Computed values

HSE06 gives ZrRhPdAu in Pmmm (+1.6% uniaxial strain along [010]) a density of states within about 0.2 eV of the Fermi level of 0.138 states/eV per atom, an energy relative to the unstrained cell of 2.573 meV/atom and a uniaxial stress, positive in tension of 3.125 GPa.